{"compound": "HfZrO4", "space_group": "P21", "system": "K on Zr's site, an ordered alloy", "method": "DD-RSH-CAM", "nearest-neighbour distance d_NN of K (neighbour: O), charge +1 [Å]": 2.35, "magnitude of the K displacement from its lattice site for defect charge +1 [Å]": 0.37, "nearest-neighbour distance d_NN of K (neighbour: O), charge -1 [Å]": 2.36, "magnitude of the K displacement from its lattice site for defect charge -1 [Å]": 0.38, "nearest-neighbour distance d_NN of K (neighbour: O), charge -2 [Å]": 2.31, "magnitude of the K displacement from its lattice site for defect charge -2 [Å]": 0.15}
{"compound": "normal spinel MgAl2O4", "system": "substitutional K on the Mg site", "method": "DD-RSH-CAM", "nearest-neighbour distance d_NN of K (neighbour: O), charge +3 [Å]": 2.20, "magnitude of the K displacement from its lattice site for defect charge +3 [Å]": 0.01, "nearest-neighbour distance d_NN of K (neighbour: O), charge +2 [Å]": 2.30, "magnitude of the K displacement from its lattice site for defect charge +2 [Å]": 0.54, "nearest-neighbour distance d_NN of K (neighbour: O), charge +1 [Å]": 2.17, "magnitude of the K displacement from its lattice site for defect charge +1 [Å]": 0.12}
{"compound": "yttrium aluminum garnet (Y3Al5O12)", "system": "substitutional K on the Al site, site 16a, first coordination shell 6 × O, average site–O distance 1.92 Å", "method": "DFT-r2SCAN", "remark": "this charge state isn't settled", "nearest-neighbour distance d_NN of K (neighbour: O), charge +2 [Å]": 2.34, "magnitude of the K displacement from its lattice site for defect charge +2 [Å]": 0.66, "nearest-neighbour distance d_NN of K (neighbour: O), charge -1 [Å]": 2.35, "magnitude of the K displacement from its lattice site for defect charge -1 [Å]": 0.19, "nearest-neighbour distance d_NN of K (neighbour: O), charge -2 [Å]": 2.36, "magnitude of the K displacement from its lattice site for defect charge -2 [Å]": 0.01}